B1 Na1 O2 [P21/c, No. 14]; DFT-PBEsol; position of the strongest Raman peak above 50 cm⁻¹: 1492 cm-1; Raman scattering efficiency of the strongest peak above 50 cm⁻¹: 30.3 10⁻⁹ per cm and steradian; Raman efficiency summed over all non-longitudinal modes above 50 cm⁻¹: 91.6 10⁻⁹ per cm and steradian; area of the most intense Raman band as a percentage of the total spectral area: 33 %; highest Γ-point phonon frequency without LO–TO splitting: 1492 cm-1
KNaMgGeO4 [I-4]; DFT-PBEsol; position of the strongest Raman peak above 50 cm⁻¹: 738 cm-1; Raman scattering efficiency of the strongest peak above 50 cm⁻¹: 76.1 10⁻⁹ per cm and steradian; Raman efficiency summed over all non-longitudinal modes above 50 cm⁻¹: 163.4 10⁻⁹ per cm and steradian; area of the strongest Raman peak normalized to the total area above 50 cm⁻¹ (LO phonons omitted): 47 %; highest Γ-point phonon frequency without LO–TO splitting: 738 cm-1
anti-CdCl2-type Cs2O; r2SCAN+rVV10; position of the strongest Raman peak above 50 cm⁻¹: 55 cm-1; Raman scattering efficiency of the strongest peak above 50 cm⁻¹: 3543.2 10⁻⁹ per cm and steradian; Raman efficiency summed over all non-longitudinal modes above 50 cm⁻¹: 3955.0 10⁻⁹ per cm and steradian; area of the strongest Raman peak normalized to the total area above 50 cm⁻¹ (LO phonons omitted): 90 %; highest Γ-point phonon frequency without LO–TO splitting: 285 cm-1
beta-Lu2Si2O7; DFT (r2SCAN); position of the strongest Raman peak above 50 cm⁻¹: 412 cm-1; Raman scattering efficiency of the strongest peak above 50 cm⁻¹: 15.4 10⁻⁹ per cm and steradian; Raman efficiency summed over all non-longitudinal modes above 50 cm⁻¹: 90.3 10⁻⁹ per cm and steradian; area of the strongest Raman peak normalized to the total area above 50 cm⁻¹ (LO phonons omitted): 17 %; highest Γ-point phonon frequency without LO–TO splitting: 1107 cm-1
Sm2VO4(PO4) [Pc]; DFT (r2SCAN); position of the strongest Raman peak above 50 cm⁻¹: 895 cm-1; Raman scattering efficiency of the strongest peak above 50 cm⁻¹: 118.3 10⁻⁹ per cm and steradian; Raman efficiency summed over all non-longitudinal modes above 50 cm⁻¹: 655.4 10⁻⁹ per cm and steradian; area of the most intense Raman band as a percentage of the total spectral area: 18 %; highest Γ-point phonon frequency without LO–TO splitting: 1076 cm-1
Na2 Se2 Sr1 [P-3m1, No. 164]; DFT-PBEsol; position of the strongest Raman peak above 50 cm⁻¹: 130 cm-1; Raman scattering efficiency of the strongest peak above 50 cm⁻¹: 87.1 10⁻⁹ per cm and steradian; Raman efficiency summed over all non-longitudinal modes above 50 cm⁻¹: 218.5 10⁻⁹ per cm and steradian; area of the most intense Raman band as a percentage of the total spectral area: 40 %; highest Γ-point phonon frequency without LO–TO splitting: 191 cm-1
BeZnSn2As4 [I-4]; DFT (r2SCAN); position of the strongest Raman peak above 50 cm⁻¹: 181 cm-1; Raman scattering efficiency of the strongest peak above 50 cm⁻¹: 12220.7 10⁻⁹ per cm and steradian; Raman efficiency summed over all non-longitudinal modes above 50 cm⁻¹: 56814.5 10⁻⁹ per cm and steradian; area of the strongest Raman peak normalized to the total area above 50 cm⁻¹ (LO phonons omitted): 22 %; highest Γ-point phonon frequency without LO–TO splitting: 495 cm-1